Simulation summary

Crystal; Space group; System; Method; Result
ZrN; Fm-3m; on the lattice of TiN; PBE; "mean distance to the closest neighbouring atom 2.124 Å; average distance from the Zr site to its 6 nearest neighbors 2.124 Å"
SnGe3Se2S2; Pm, monoclinic; +3% equibiaxial strain in (001); rev-vdW-DF2; average volume per atom 24.2 Å³ per atom